Simulation summary

In4TeSeS2 (P3m1, trigonal), P_Se, -1.5% biaxial strain in the (0001) plane (indexed on the ordered cell), 1 in 4
functional: PBE+D3
remark: doubtful: the moment doesn't fit the electron count, so bands are partly filled on this k-mesh
total spin magnetic moment of the cell: 0.745 μB
max. atomic spin moment ms: 0.128 μB

HfPdBi (I4mm), (110) surface, 14.3 Å film
functional: r²SCAN+SOC
remark: doubtful: it includes the strain energy of another functional's geometry
surface energy per unit area: 1.01 J m⁻²